DFT results

compound & symmetry & method & remark & result \\
\hline
Ni2FeOF5 & I41md & r2SCAN+U & the magnetic order is undecided & largest atomic moment 3.92 μB; magnetisation 0.00 T; lead of parallel spins over the best other order -41 meV per magnetic atom \\
trigonal Mn2ZnAl2P4 & No. 156 & r2SCAN+rVV10 & - & largest atomic moment 3.72 μB; magnetisation 0.00 T; lead of parallel spins over the best other order -348.1 meV per magnetic atom \\
orthorhombic Li2TiVO4 & No. 74 & r2SCAN+U & the magnetic order is undecided & largest atomic moment 1.93 μB; magnetisation 0.00 T; lead of parallel spins over the best other order -50 meV per magnetic atom \\
LiFePdF6 & R3 & r2SCAN+U & - & largest atomic moment 4.03 μB; magnetisation 0.31 T \\
tetragonal FeNi2Pt & No. 131 & r2SCAN+rVV10 & - & largest atomic moment 3.34 μB; magnetisation 1.27 T; size of the spin polarisation at Fermi level 53 %; lead of parallel spins over the best other order 89 meV per magnetic atom \\
Hg2WMoF6 & Fm-3m & PBE & - & largest atomic moment 1.69 μB; magnetisation 0.00 T; lead of parallel spins over the best other order -210 meV per magnetic atom \\
orthorhombic CeNb3O9 & No. 65 & r²SCAN & the magnetic order is undecided & largest atomic moment 0.85 μB; magnetisation 0.00 T; size of the spin polarisation at Fermi level 6 %; lead of parallel spins over the best other order -3 meV per magnetic atom \\
tetragonal MnGaAlTe4 & No. 82 & r²SCAN & - & largest atomic moment 4.36 μB; magnetisation 0.00 T; lead of parallel spins over the best other order -10 meV per magnetic atom \\